Relaxed structures from a DFT study of Zn on Al's site near the interface of amorphous Al2O3 on amorphous InGa3Zn2O8

They can include metastable forms and reference structures, such as a clean host or a free molecule. Learned potentials proposed many of the starting structures, and made any amorphous part.

A periodic cell (Al51Ga30In10O158Zn21, charge +1), relaxed in r2SCAN:
270
Lattice="11 0 0 0 11 0 0 0 25.3497" pbc="T T T"
Ga 8.366 3.874 0.224
O 7.875 9.373 0.229
O 0.289 9.897 0.288
In 2.511 3.888 0.427
Zn 7.579 0.333 0.726
Zn 3.612 0.667 0.699
O 5.599 7.159 0.696
Ga 9.589 9.086 0.934
Ga 5.539 5.214 0.972
Ga 3.411 7.311 1.039
O 8.932 5.444 1.15
O 5.786 3.192 1.215
O 3.677 5.444 1.185
O 1.502 7.713 1.222
In 10.966 6.175 1.254
O 8.988 2.802 1.612
O 2.985 2.285 1.679
Zn 10.933 2.861 1.7
O 3.291 10.091 1.74
O 0.364 0.979 1.771
Zn 1.438 9.707 1.913
O 8.979 10.55 2.137
O 6.266 0.343 2.176
O 0.769 4.463 2.337
O 9.843 7.779 2.324
Ga 6.022 2.082 2.621
O 5.992 5.506 2.811
Zn 8.28 6.39 2.759
O 3.918 7.8 2.799
O 7.228 7.991 3.066
Ga 10.279 0.373 3.163
Zn 8.692 3.651 3.276
Ga 5.604 7.277 3.361
Ga 2.798 2.003 3.456
Ga 3.834 9.862 3.466
In 7.272 10.001 3.465
O 0.36 9.818 3.599
O 7.26 2.446 3.942
O 4.626 2.524 3.86
Zn 4.731 4.553 3.871
O 0.925 6.713 3.893
Ga 10.679 8.066 3.955
O 2.83 0.34 4.135
Ga 1.248 4.815 4.088
O 9.99 1.856 4.275
O 8.709 5.227 4.291
Zn 2.758 7.149 4.349
O 5.406 9.77 4.403
O 1.743 2.958 4.576
O 3.102 5.223 4.701
O 8.637 10.676 4.921
O 2.942 8.923 5.046
Zn 1.573 10.345 5.138
Ga 8.287 1.512 5.208
O 5.165 7.24 5.189
Ga 5.466 2.441 5.56
O 5.87 4.256 5.598
O 9.949 7.968 5.604
O 0.491 4.685 5.835
Zn 10.684 2.884 5.86
Ga 4.61 8.874 5.996
O 6.637 1.15 6.133
In 7.778 4.967 6.179
Zn 4.755 5.836 6.357
O 8.735 2.863 6.488
In 2.407 3.833 6.543
Zn 10.702 6.327 6.553
O 4.028 2.44 6.731
In 9.085 9.558 6.682
O 0.463 10.28 6.653
O 4.51 10.47 7.005
O 7.04 9.157 7.187
O 1.335 7.067 7.327
O 0.925 2.426 7.428
Ga 6.291 10.813 7.416
O 9.152 5.73 7.464
O 6.269 6.016 7.602
O 3.62 5.1 7.721
Ga 0.815 8.729 7.731
Zn 1.439 0.536 7.783
O 4.17 8.069 7.795
O 8.803 0.231 8.084
Ga 4.419 1.92 8.443
O 10.079 8.773 8.423
In 8.006 2.216 8.458
Zn 2.841 6.723 8.629
O 6.103 1.182 8.713
Ga 3.813 9.821 8.69
In 6.138 7.834 8.766
O 1.96 9.609 8.816
O 3.116 0.765 8.906
Ga 5.393 4.836 8.903
O 7.087 4.021 9.013
Ga 0.332 2.747 9.195
Zn 8.728 5.13 9.24
O 9.606 3.23 9.5
O 4.479 3.309 9.639
O 5.463 9.725 9.611
O 0.202 0.893 9.697
O 1.604 3.964 9.76
Ga 9.547 10.949 9.789
O 4.84 6.306 9.924
Ga 9.458 7.905 9.902
O 7.732 7.321 9.964
Zn 1.873 0.139 10.384
O 9.972 6.213 10.377
O 1.895 7.013 10.388
Zn 6.257 0.244 10.581
O 8.169 1.011 10.563
Ga 3.062 3.363 10.802
O 9.781 9.48 10.948
In 0.718 5.42 11.09
O 2.947 9.849 11.249
O 2.423 1.793 11.524
In 9.114 2.577 11.657
Ga 4.503 6.343 11.732
Zn 7.876 6.311 11.744
Ga 2.134 8.299 11.717
O 10.986 3.515 11.934
O 3.54 4.676 12.008
O 5.281 1.013 12.071
O 8.225 4.455 12.154
O 6.107 6.885 12.437
Zn 3.653 0.125 12.545
O 3.417 7.445 12.708
O 10.29 1.108 12.823
Ga 1.067 1.605 12.814
Ga 9.872 9.114 12.807
O 8.523 7.849 12.931
O 0.637 8.342 12.922
O 0.6 5.658 13.196
Ga 6.172 1.861 13.403
O 1.939 0.106 13.499
Ga 6.782 8.251 13.549
O 8.024 2.118 13.624
O 5.992 3.678 13.64
Al 0.052 4.073 13.639
Al 7.831 4.079 13.846
Zn 4.116 4.154 13.751
O 6.606 10.052 13.768
O 1.292 2.905 14.076
Al 0.73 7.06 14.201
O 9.737 10.038 14.393
Ga 9.46 0.961 14.585
O 9.579 4.025 14.593
Zn 3.777 7.578 14.634
O 7.541 5.577 14.824
O 4.25 5.674 15.01
O 5.548 1.374 15.124
O 5.935 7.615 15.121
O 3.42 9.452 15.072
Al 2.009 10.518 15.139
O 10.35 7.295 15.249
O 2.048 6.747 15.264
Al 6.517 10.856 15.31
O 3.321 3.435 15.508
Al 5.91 5.823 15.636
Al 8.81 6.505 15.745
O 8.117 0.381 15.911
O 10.586 1.909 15.897
Al 1.493 2.54 15.852
Al 2.616 5.166 15.89
Al 9.992 9 15.867
O 2.324 0.981 16.052
O 8.347 8.232 16.148
O 0.699 9.677 16.055
Al 4.84 2.717 16.167
O 0.902 4.287 16.192
Al 9.915 3.587 16.399
O 5.875 4.141 16.489
O 5.81 9.835 16.528
Al 4.133 9.37 16.687
Al 6.63 8.228 16.764
O 8.19 2.891 16.948
O 9.101 5.202 16.951
O 6.8 6.371 17.204
O 4.279 7.718 17.173
Al 7.407 4.442 17.357
Al 8.091 1.228 17.475
O 2.762 5.343 17.64
O 2.99 10.209 17.649
O 4.414 1.957 17.663
O 1.655 2.531 17.836
Al 1.222 9.623 17.789
Al 2.791 1.036 17.93
O 10.404 3.462 18.243
Al 1.3 4.353 18.213
Al 3.039 7.015 18.172
O 1.544 7.958 18.247
O 10.335 9.108 18.198
O 6.661 0.644 18.345
O 9.473 0.809 18.508
O 6.977 8.561 18.49
O 1.012 0.203 18.625
Al 0.04 1.809 18.578
O 0.243 5.74 18.627
Al 7.371 6.85 18.94
Al 9.58 5.043 18.969
Al 10.88 7.453 18.955
O 7.626 4.782 19.095
O 9.122 6.866 19.131
Al 5.25 1.58 19.207
Al 6.505 10.096 19.37
Al 9.57 10.244 19.379
O 3.524 0.95 19.68
O 4.878 9.361 19.739
O 3.583 6.828 19.829
O 1.976 4.255 20.042
O 6.063 2.931 20.139
O 6.089 6.461 20.114
O 0.562 1.884 20.301
O 8.063 10.072 20.268
Al 1.095 0.142 20.506
Al 6.266 4.712 20.516
O 5.829 0.483 20.637
O 2.241 9.748 20.626
O 9.88 4.696 20.704
O 0.31 7.483 20.698
Al 5.005 7.814 20.677
Al 3.914 10.514 20.703
Al 3.042 5.478 20.788
O 10.551 10.305 20.815
Al 1.423 3.046 21.231
O 4.469 4.614 21.399
Al 6.663 1.84 21.486
Al 0.145 5.791 21.566
Al 1.86 8.171 21.567
O 6.361 8.559 21.693
O 1.906 6.263 21.904
O 3.704 8.192 21.942
Al 7.723 9.581 21.935
O 8.345 2.338 21.981
O 7.283 4.877 22.041
Al 8.949 4.181 22.151
O 1.121 0.382 22.309
O 2.788 2.445 22.254
O 0.553 4.007 22.404
O 4.03 10.938 22.512
Al 10.736 10.176 22.629
Al 4.223 3.398 22.667
O 9.891 6.035 22.794
O 9.207 9.054 22.753
O 7.209 0.092 22.891
O 5.717 2.466 22.857
Al 2.589 0.83 23.067
O 0.923 8.813 23.06
O 5.099 6.395 23.434
Al 8.539 1.359 23.478
Al 6.678 5.76 23.459
Al 4.301 7.919 23.544
Al 9.34 7.468 23.572
Al 5.482 10.815 23.561
O 10.041 0.482 23.898
O 9.338 3.753 23.937
Al 0.102 3.977 24.075
O 7.668 7.106 24.063
O 5.474 9.148 24.178
O 4.108 3.505 24.428
O 2.172 0.562 24.723
O 2.962 7.999 24.676
Al 5.764 2.613 24.775
O 6.694 4.566 24.828
Al 1.134 8.381 24.809
O 5.182 0.882 24.925
O 7.594 1.93 24.879
O 0.976 5.179 25.007
O 10.35 7.699 25.012
O 0.573 2.607 25.093
Al 6.671 8.192 25.093
Al 0.459 0.757 25.246

A periodic cell (Al51Ga30In10O158Zn21, net moment 1 μB), relaxed in r2SCAN:
270
Lattice="11 0 0 0 11 0 0 0 25.3497" pbc="T T T"
Ga 8.384 3.886 0.216
O 7.883 9.377 0.229
O 0.295 9.912 0.285
In 2.511 3.901 0.445
Zn 7.591 0.341 0.741
Zn 3.615 0.676 0.702
O 5.633 7.172 0.77
Ga 9.595 9.095 0.94
Ga 5.546 5.222 0.973
Ga 3.416 7.324 1.039
O 8.959 5.445 1.15
O 5.775 3.186 1.212
O 3.686 5.458 1.178
O 1.507 7.731 1.222
In 10.983 6.187 1.266
O 8.981 2.803 1.602
O 2.985 2.287 1.679
Zn 10.924 2.867 1.699
O 3.298 10.087 1.721
O 0.358 0.988 1.766
Zn 1.442 9.73 1.916
O 8.98 10.557 2.137
O 6.268 0.342 2.176
O 0.797 4.455 2.314
O 9.847 7.788 2.321
Ga 6.018 2.083 2.62
O 6.003 5.49 2.815
Zn 8.292 6.391 2.764
O 3.912 7.807 2.798
O 7.244 7.988 3.105
Ga 10.278 0.379 3.168
Zn 8.688 3.652 3.274
Ga 5.607 7.271 3.33
Ga 2.805 2.004 3.458
Ga 3.833 9.846 3.453
In 7.27 10.002 3.475
O 0.36 9.827 3.592
O 7.264 2.442 3.933
O 4.631 2.524 3.864
Zn 4.744 4.56 3.893
O 0.929 6.711 3.86
Ga 10.69 8.069 3.951
O 2.829 0.33 4.108
Ga 1.254 4.805 4.076
O 9.99 1.871 4.265
O 8.714 5.223 4.292
Zn 2.767 7.136 4.366
O 5.401 9.779 4.399
O 1.737 2.941 4.572
O 3.089 5.206 4.669
O 8.65 10.687 4.912
O 2.933 8.924 5.037
Zn 1.578 10.354 5.136
Ga 8.29 1.519 5.206
O 5.133 7.232 5.158
Ga 5.472 2.442 5.564
O 5.888 4.252 5.605
O 9.945 7.973 5.588
O 0.497 4.686 5.814
Zn 10.684 2.897 5.862
Ga 4.604 8.866 5.981
O 6.64 1.144 6.123
In 7.791 4.992 6.196
Zn 4.787 5.843 6.375
O 8.738 2.859 6.487
In 2.41 3.842 6.531
Zn 10.71 6.331 6.546
O 0.461 10.288 6.643
O 4.028 2.438 6.723
In 9.093 9.563 6.675
O 4.503 10.469 6.988
O 7.045 9.164 7.172
O 1.358 7.079 7.284
O 0.929 2.43 7.424
Ga 6.28 10.81 7.407
O 9.18 5.721 7.475
O 6.296 6.019 7.617
O 3.619 5.093 7.713
Ga 0.826 8.727 7.713
Zn 1.436 0.538 7.782
O 4.175 8.071 7.782
O 8.816 0.232 8.084
Ga 4.419 1.932 8.44
O 10.089 8.756 8.397
In 8.006 2.214 8.455
Zn 2.838 6.713 8.602
O 6.1 1.182 8.702
Ga 3.811 9.822 8.673
In 6.14 7.833 8.753
O 1.96 9.621 8.799
O 3.12 0.772 8.899
Ga 5.423 4.838 8.906
O 7.095 3.996 9.052
Ga 0.341 2.751 9.191
Zn 8.729 5.116 9.231
O 9.614 3.22 9.496
O 4.483 3.315 9.637
O 5.462 9.732 9.592
O 0.211 0.897 9.695
O 1.611 3.971 9.753
Ga 9.552 10.963 9.79
O 4.851 6.306 9.921
Ga 9.457 7.905 9.877
O 7.722 7.376 9.981
Zn 1.887 0.157 10.384
O 9.946 6.216 10.389
O 1.867 7.026 10.351
Zn 6.248 0.247 10.573
O 8.167 1.011 10.564
Ga 3.069 3.376 10.802
O 9.801 9.484 10.924
In 0.709 5.428 11.067
O 2.945 9.855 11.242
O 2.428 1.806 11.524
In 9.108 2.593 11.646
Ga 4.518 6.347 11.726
Zn 7.887 6.322 11.733
Ga 2.127 8.298 11.685
O 10.989 3.519 11.914
O 3.551 4.685 12.007
O 5.276 1.006 12.071
O 8.23 4.464 12.161
O 6.115 6.88 12.449
Zn 3.65 0.109 12.561
O 3.416 7.456 12.669
O 10.291 1.135 12.814
Ga 1.071 1.621 12.812
Ga 9.877 9.115 12.775
O 8.523 7.865 12.923
O 0.637 8.344 12.905
O 0.588 5.664 13.169
Ga 6.17 1.861 13.399
O 1.925 0.114 13.499
O 8.024 2.12 13.622
O 5.995 3.674 13.646
Al 0.042 4.081 13.615
Ga 6.783 8.258 13.551
Al 7.829 4.085 13.847
Zn 4.13 4.187 13.757
O 6.604 10.063 13.769
O 1.287 2.927 14.073
Al 0.729 7.055 14.183
O 9.732 10.058 14.349
Ga 9.459 0.984 14.573
O 9.583 4.031 14.589
Zn 3.75 7.598 14.589
O 7.543 5.572 14.841
O 4.265 5.694 15.011
O 5.55 1.385 15.124
O 5.979 7.634 15.135
O 3.423 9.481 15.057
Al 2.004 10.529 15.143
O 10.333 7.301 15.208
O 2.028 6.742 15.25
Al 6.517 10.867 15.312
O 3.312 3.446 15.516
Al 5.906 5.847 15.643
Al 1.506 2.559 15.846
Al 8.807 6.516 15.751
Al 9.987 9.009 15.791
O 8.123 0.387 15.91
O 10.584 1.916 15.893
Al 2.637 5.191 15.879
O 2.31 0.993 16.049
O 0.674 9.684 16.057
Al 4.84 2.737 16.16
O 0.894 4.29 16.219
O 8.372 8.254 16.167
Al 9.934 3.601 16.396
O 5.875 4.155 16.509
O 5.814 9.855 16.539
Al 4.131 9.383 16.671
Al 6.641 8.248 16.767
O 8.2 2.903 16.942
O 9.123 5.218 16.959
O 6.829 6.383 17.212
O 4.301 7.733 17.162
Al 7.42 4.457 17.351
Al 8.104 1.239 17.472
O 4.414 1.954 17.646
O 2.765 5.358 17.637
O 2.973 10.2 17.638
O 1.655 2.531 17.842
Al 1.215 9.623 17.791
Al 2.786 1.027 17.91
Al 1.304 4.354 18.196
Al 3.061 7.033 18.151
O 1.544 7.946 18.241
O 10.401 3.463 18.254
O 10.361 9.104 18.266
O 6.675 0.661 18.356
O 9.48 0.813 18.515
O 7.008 8.575 18.492
O 1.014 0.205 18.636
Al 0.048 1.813 18.58
O 0.256 5.722 18.706
Al 7.393 6.867 18.945
Al 10.884 7.439 18.917
Al 9.582 5.023 19
O 7.643 4.773 19.099
Al 5.247 1.591 19.187
O 9.143 6.857 19.18
Al 6.513 10.099 19.368
Al 9.571 10.254 19.399
O 3.52 0.966 19.667
O 4.889 9.373 19.733
O 3.612 6.848 19.802
O 2.007 4.231 20.022
O 6.049 2.943 20.137
O 6.1 6.462 20.099
O 0.56 1.89 20.314
O 8.063 10.098 20.286
Al 1.106 0.152 20.51
Al 6.261 4.724 20.505
O 5.805 0.496 20.636
O 2.269 9.774 20.637
O 9.855 4.631 20.747
Al 3.058 5.481 20.706
O 0.328 7.499 20.724
Al 5.042 7.84 20.683
Al 3.954 10.545 20.69
O 10.573 10.287 20.826
Al 1.461 3.041 21.221
O 4.45 4.634 21.394
Al 6.626 1.845 21.484
Al 0.101 5.713 21.587
Al 1.921 8.259 21.608
O 6.371 8.518 21.727
O 1.84 6.326 21.757
Al 7.707 9.547 21.936
O 8.316 2.3 21.983
O 7.259 4.87 22.046
O 3.717 8.165 21.957
Al 8.875 4.101 22.145
O 2.814 2.436 22.246
O 1.127 0.394 22.315
O 0.649 4.052 22.411
O 4.038 10.927 22.517
Al 10.736 10.189 22.64
Al 4.222 3.425 22.675
O 9.92 6.073 22.812
O 9.214 9.055 22.752
O 7.19 0.061 22.904
O 5.716 2.491 22.859
Al 2.603 0.83 23.07
O 0.942 8.836 23.068
Al 8.504 1.303 23.477
Al 6.669 5.764 23.472
O 5.081 6.345 23.505
Al 9.335 7.481 23.594
Al 4.327 7.883 23.553
Al 5.475 10.778 23.582
O 10.034 0.479 23.892
O 9.348 3.767 23.907
Al 0.11 3.997 24.066
O 7.67 7.1 24.086
O 5.458 9.13 24.226
O 4.098 3.503 24.436
O 2.174 0.577 24.724
O 2.961 7.982 24.665
Al 5.76 2.611 24.778
O 6.714 4.559 24.837
Al 1.142 8.392 24.821
O 5.178 0.882 24.917
O 7.594 1.921 24.873
O 0.984 5.194 25.003
O 10.359 7.717 25.019
O 0.561 2.618 25.082
Al 6.674 8.186 25.122
Al 0.462 0.77 25.246

A periodic cell (Al51Ga30In10O158Zn21, charge -1), relaxed in r2SCAN:
270
Lattice="11 0 0 0 11 0 0 0 25.3497" pbc="T T T"
Ga 8.368 3.878 0.228
O 7.866 9.365 0.231
O 0.285 9.897 0.279
In 2.518 3.894 0.418
Zn 7.551 0.318 0.703
Zn 3.617 0.675 0.679
O 5.654 7.184 0.801
Ga 9.584 9.084 0.923
Ga 5.55 5.231 0.959
Ga 3.397 7.32 1.028
O 5.784 3.183 1.208
O 8.931 5.438 1.176
O 3.688 5.457 1.161
In 10.958 6.176 1.247
O 1.49 7.715 1.212
O 8.982 2.8 1.618
O 2.987 2.29 1.672
Zn 10.928 2.861 1.688
O 3.284 10.108 1.732
O 0.359 0.978 1.757
Zn 1.434 9.712 1.899
O 8.972 10.545 2.134
O 6.264 0.34 2.175
O 0.766 4.461 2.329
O 9.842 7.784 2.318
Ga 6.024 2.082 2.615
O 5.993 5.484 2.812
Zn 8.285 6.391 2.78
O 3.896 7.812 2.786
Ga 10.276 0.374 3.147
O 7.245 7.979 3.154
Zn 8.684 3.659 3.275
Ga 5.596 7.271 3.296
Ga 2.801 2.005 3.449
Ga 3.823 9.86 3.458
In 7.268 9.999 3.468
O 0.359 9.823 3.589
O 7.26 2.439 3.942
O 4.63 2.522 3.86
Zn 4.739 4.556 3.888
O 0.932 6.717 3.886
Ga 10.686 8.068 3.948
O 2.825 0.342 4.127
Ga 1.244 4.811 4.078
O 9.993 1.847 4.272
O 8.712 5.219 4.309
Zn 2.775 7.138 4.365
O 5.394 9.789 4.398
O 1.734 2.94 4.569
O 3.085 5.2 4.67
O 8.632 10.675 4.924
O 2.925 8.931 5.039
O 5.103 7.233 5.137
Zn 1.563 10.355 5.133
Ga 8.293 1.511 5.208
Ga 5.477 2.442 5.557
O 5.886 4.253 5.607
O 9.948 7.973 5.592
O 0.496 4.68 5.82
Zn 10.691 2.885 5.855
Ga 4.599 8.868 5.975
O 6.641 1.149 6.134
In 7.79 4.981 6.211
Zn 4.786 5.85 6.367
O 8.747 2.849 6.491
In 2.415 3.839 6.524
Zn 10.707 6.327 6.545
O 0.452 10.283 6.647
O 4.034 2.437 6.723
In 9.091 9.558 6.682
O 4.505 10.467 6.991
O 7.044 9.161 7.18
O 1.352 7.074 7.298
O 0.933 2.427 7.429
Ga 6.282 10.809 7.409
O 9.182 5.716 7.483
O 6.291 6.028 7.611
O 3.621 5.094 7.71
Ga 0.82 8.723 7.719
Zn 1.431 0.532 7.789
O 4.172 8.07 7.784
O 8.816 0.225 8.096
Ga 4.421 1.93 8.441
O 10.087 8.758 8.415
In 8.011 2.209 8.461
Zn 2.835 6.709 8.612
O 6.101 1.178 8.709
Ga 3.811 9.82 8.675
In 6.139 7.832 8.759
O 1.959 9.623 8.795
O 3.123 0.769 8.9
Ga 5.416 4.839 8.896
O 7.092 3.998 9.024
Ga 0.341 2.752 9.194
Zn 8.73 5.119 9.243
O 9.614 3.22 9.505
O 4.48 3.315 9.636
O 5.46 9.729 9.598
O 0.213 0.895 9.694
O 1.604 3.975 9.762
Ga 9.555 10.957 9.804
O 4.848 6.302 9.922
Ga 9.461 7.912 9.904
O 7.726 7.372 9.98
Zn 1.893 0.16 10.39
O 9.947 6.217 10.401
O 1.86 7.022 10.363
Zn 6.25 0.245 10.579
O 8.169 1.012 10.569
Ga 3.066 3.376 10.805
O 9.803 9.487 10.951
In 0.704 5.426 11.095
O 2.942 9.846 11.24
O 2.423 1.805 11.518
In 9.116 2.586 11.665
Ga 4.523 6.345 11.732
Zn 7.893 6.324 11.746
Ga 2.121 8.293 11.701
O 10.989 3.521 11.938
O 3.551 4.683 12.01
O 5.273 1.002 12.073
O 8.226 4.461 12.151
O 6.12 6.892 12.44
Zn 3.662 0.085 12.571
O 3.425 7.459 12.668
O 10.295 1.108 12.816
Ga 1.073 1.608 12.816
Ga 9.881 9.126 12.822
O 8.526 7.871 12.927
O 0.636 8.342 12.921
O 0.578 5.669 13.195
Ga 6.171 1.859 13.401
O 1.937 0.105 13.495
O 8.025 2.112 13.614
O 5.998 3.674 13.626
Al 0.058 4.078 13.649
Ga 6.788 8.259 13.562
Al 7.83 4.088 13.843
Zn 4.13 4.175 13.764
O 6.606 10.067 13.764
O 1.305 2.911 14.067
Al 0.716 7.063 14.216
O 9.743 10.047 14.407
Ga 9.466 0.967 14.591
O 9.575 4.013 14.583
Zn 3.756 7.6 14.594
O 7.542 5.587 14.817
O 4.265 5.69 15.002
O 5.545 1.385 15.122
O 5.959 7.635 15.129
O 3.444 9.488 15.053
Al 2.025 10.534 15.147
O 2.039 6.753 15.25
O 10.332 7.308 15.253
Al 6.514 10.865 15.312
O 3.32 3.445 15.515
Al 5.907 5.843 15.636
Al 1.52 2.565 15.849
Al 8.79 6.527 15.766
O 8.112 0.393 15.909
O 10.589 1.913 15.888
Al 2.634 5.196 15.88
Al 10 9.01 15.9
O 2.326 1.002 16.046
O 0.714 9.683 16.047
Al 4.839 2.731 16.172
O 0.899 4.293 16.172
O 8.346 8.26 16.159
Al 9.925 3.594 16.396
O 5.881 4.149 16.491
O 5.809 9.852 16.531
Al 4.133 9.376 16.678
Al 6.625 8.244 16.77
O 8.19 2.894 16.942
O 9.099 5.201 16.937
O 6.818 6.381 17.196
O 4.293 7.73 17.179
Al 7.413 4.448 17.357
Al 8.092 1.236 17.477
O 2.772 5.356 17.632
O 2.99 10.216 17.635
O 4.418 1.962 17.664
O 1.664 2.548 17.834
Al 1.239 9.63 17.782
Al 2.791 1.036 17.919
O 10.403 3.465 18.234
Al 1.306 4.376 18.211
Al 3.05 7.027 18.179
O 1.552 7.967 18.238
O 10.337 9.119 18.169
O 6.663 0.652 18.346
O 9.478 0.816 18.499
O 6.979 8.573 18.49
O 1.016 0.213 18.614
Al 0.047 1.82 18.569
O 0.242 5.75 18.592
Al 7.383 6.867 18.939
Al 9.594 5.065 18.96
Al 10.891 7.452 18.96
O 7.633 4.785 19.093
O 9.124 6.876 19.115
Al 5.251 1.582 19.211
Al 6.504 10.101 19.378
Al 9.57 10.246 19.367
O 3.528 0.95 19.678
O 4.878 9.379 19.728
O 3.578 6.84 19.838
O 1.986 4.271 20.045
O 6.061 2.949 20.132
O 6.089 6.47 20.098
O 0.573 1.893 20.291
O 8.069 10.081 20.262
Al 1.095 0.15 20.497
Al 6.271 4.731 20.51
O 5.849 0.505 20.643
O 2.229 9.751 20.617
O 9.9 4.708 20.691
O 0.32 7.504 20.688
Al 5.03 7.845 20.68
Al 3.898 10.497 20.693
Al 3.04 5.498 20.814
O 10.547 10.328 20.802
Al 1.421 3.063 21.222
O 4.48 4.632 21.406
Al 6.67 1.87 21.476
Al 0.163 5.835 21.535
Al 1.858 8.147 21.546
O 6.367 8.541 21.717
O 3.705 8.206 21.935
Al 7.715 9.56 21.919
O 8.35 2.349 21.989
O 7.292 4.892 22.039
O 1.917 6.244 21.954
O 2.792 2.455 22.246
Al 8.98 4.226 22.152
O 1.121 0.387 22.303
O 0.531 3.983 22.406
O 4.033 10.945 22.503
Al 10.739 10.168 22.606
Al 4.226 3.41 22.661
O 9.21 9.052 22.744
O 9.895 6.037 22.777
O 7.216 0.073 22.903
O 5.726 2.483 22.854
Al 2.592 0.837 23.052
O 0.925 8.817 23.054
Al 8.53 1.341 23.465
Al 6.667 5.765 23.457
O 5.093 6.386 23.531
Al 4.3 7.907 23.528
Al 5.485 10.79 23.548
Al 9.337 7.466 23.557
O 10.042 0.48 23.892
O 9.337 3.787 23.952
Al 0.102 3.981 24.072
O 7.676 7.095 24.074
O 5.448 9.143 24.211
O 4.106 3.489 24.427
O 2.172 0.573 24.711
O 2.96 8.007 24.673
Al 5.77 2.609 24.766
O 6.7 4.565 24.833
Al 1.132 8.38 24.793
O 5.195 0.873 24.912
O 7.601 1.926 24.874
O 0.977 5.178 25.011
O 10.345 7.696 25.003
O 0.568 2.608 25.092
Al 6.659 8.178 25.09
Al 0.455 0.757 25.226
